WC predicts that Ca₃PdGa₃Ge₂ (space group P6̄2m) has a D(E) averaged from about 0.2 eV below to about 0.2 eV above E_F of 0.321 states/eV per atom.
PBEsol gives the (110) surface of ZrV2Ru3 (space group P4/mmm) (6.3 Å film) a D(E) averaged from about 0.2 eV below to about 0.2 eV above E_F of 1.092 states/eV per atom.
optB88-vdW predicts that Pd₃S₂(101̄1) (space group R32) (thickness t = 8.7 Å) has a D(E) averaged from about 0.2 eV below to about 0.2 eV above E_F of 0.457 states/eV per atom.
r²SCAN gives the (110) surface plane of schreibersite (Fe₂NiP) (thickness t = 12.5 Å) a D(E) averaged from about 0.2 eV below to about 0.2 eV above E_F of 0.596 states/eV per atom, an electron spin polarization in an energy window around E_F of -49.90 % and a maximum atom-resolved spin moment of 2.985 μ_B.